First-principles data

- amorphous Ga-Zn mixed oxide with a molar Ga-to-Zn ratio of 1:5, O atom (bonded to 4 Zn; 2.95 Å from the defect) at interstitial H (charge +1; as a hydroxyl; nearest metals Zn at 2.3 Å, Zn at 2.5 Å, Zn at 2.5 Å, Zn at 2.6 Å and Zn at 2.7 Å): HSE06 on r2SCAN geometries (remark: such values missed their lab check; a learned potential made the glass) ¹⁷O quadrupolar coupling constant C_Q -2.77 MHz